Simulation summary

When SmNi4Sn2 (space group I4/mcm) is calculated with GGA-PBEsol, the volume is 16.2 Å³/atom.